| formula | symmetry | system | theory | avg. NN distance rNN [Å] | thickness between the outermost atoms [Å] | cell parameter a [Å] |
|---|---|---|---|---|---|---|
| boron nitride | Fmm2, orthorhombic | ultrathin sheet, 1 layer | rev-vdW-DF2 | 1.449 | 0.000 | 2.509 |